{"formula": "GaBP2", "sg": "P-4m2", "case": "under uniaxial strain of +1% in the [001] direction, other dimensions fixed", "xc": "WC", "energy relative to the unstrained cell [meV/atom]": 1.084, "uniaxial stress, positive in tension [GPa]": 2.270}
{"formula": "In5NP2As2", "sg": "R3m", "case": "-1.6% isotropic strain within the (0001) plane", "xc": "GFN1-xTB (tight binding)", "energy relative to the unstrained cell [meV/atom]": 4.187, "mean in-plane stress, positive in tension [GPa]": -1.664}
{"formula": "Al3PAs2", "sg": "P63mc", "case": "under uniaxial strain of -1% in the [1-100] direction", "xc": "GFN1-xTB (tight binding)", "energy relative to the unstrained cell [meV/atom]": 0.577, "uniaxial stress, positive in tension [GPa]": -0.862}
{"formula": "Sc4Co", "sg": "I4/m", "case": "(100)-plane biaxial strain: +1%, cell clamped out of plane", "xc": "MACE-MPA-0 (machine-learned potential)", "energy relative to the unstrained cell [meV/atom]": 1.647, "mean in-plane stress, positive in tension [GPa]": 1.236}
{"formula": "HfS2", "sg": "R-3m", "case": "+0.5% uniaxial strain along [0001]", "xc": "SevenNet-l3i5+D3(BJ) (machine-learned potential)", "energy relative to the unstrained cell [meV/atom]": 0.081, "uniaxial stress, positive in tension [GPa]": 0.237}
{"formula": "Ti6HfNb2In3", "sg": "Cmmm", "case": "(001)-plane biaxial strain: +2.4%, cell clamped out of plane", "xc": "PET-OMat-S (machine-learned potential)", "energy relative to the unstrained cell [meV/atom]": 14.18, "mean in-plane stress, positive in tension [GPa]": 4.765}
{"formula": "MgZr3", "sg": "I4/mmm", "case": "+1.5% biaxial strain in the (001) plane", "xc": "GGA-PBEsol", "energy relative to the unstrained cell [meV/atom]": 4.285, "mean in-plane stress, positive in tension [GPa]": 2.086}
{"formula": "ZrTiSe4", "sg": "P2/m", "case": "+3% biaxial strain in the (100) plane", "xc": "r²SCAN+D3(BJ)", "energy relative to the unstrained cell [meV/atom]": 17.65, "mean in-plane stress, positive in tension [GPa]": 3.827}
{"formula": "In5NP3As", "sg": "Imm2", "case": "under uniaxial strain of -3% in the [100] direction", "xc": "r²SCAN+D3(BJ)", "energy relative to the unstrained cell [meV/atom]": 6.724, "uniaxial stress, positive in tension [GPa]": -3.062}
{"formula": "Au3VSe4", "sg": "P-43m", "case": "+1.5% isotropic strain within the (110) plane", "xc": "r²SCAN+rVV10", "energy relative to the unstrained cell [meV/atom]": 1.973, "mean in-plane stress, positive in tension [GPa]": 0.792}
{"formula": "NaSr2AcTe2Se2", "sg": "P2/m", "case": "+2% uniaxial strain along [010]", "xc": "r²SCAN", "energy relative to the unstrained cell [meV/atom]": 2.503, "uniaxial stress, positive in tension [GPa]": 1.182}
{"formula": "HfSnS2Se2", "sg": "P-3m1", "case": "-1% isotropic strain within the (0001) plane", "xc": "PET-MAD-S 1.6+D3(BJ) (machine-learned potential)", "energy relative to the unstrained cell [meV/atom]": 2.309, "mean in-plane stress, positive in tension [GPa]": -1.580}
{"formula": "Zn5STe4", "sg": "R3m", "case": "shear strain of +1.12% between the [11-20] and [0001] directions", "xc": "GGA-PBEsol", "energy relative to the unstrained cell [meV/atom]": 0.224, "shear stress [GPa]": 0.245}
{"formula": "Si3Se4", "sg": "Pbam", "case": "under uniaxial strain of -0.8% in the [010] direction", "xc": "GGA-PBEsol", "remark": "doubtful", "energy relative to the unstrained cell [meV/atom]": 0.517}
{"formula": "hexagonal ZnS", "case": "under uniaxial strain of +2.4% in the [11-20] direction, other dimensions fixed", "xc": "GGA-PBEsol", "energy relative to the unstrained cell [meV/atom]": 3.308, "uniaxial stress, positive in tension [GPa]": 2.899}
{"formula": "PbCdSnS3", "sg": "P3m1", "case": "+0.75% biaxial strain in the (0001) plane", "xc": "LDA", "energy relative to the unstrained cell [meV/atom]": 0.722, "mean in-plane stress, positive in tension [GPa]": 0.731}